[DFT-PBEsol] Sn4RuMg [#140]: magnetic moment = 0.00 Bohr magnetons per atom
[r²SCAN, from the optical spectrum] Cu7Ag [Fm-3m]: free-carrier plasma energy = 8.69 eV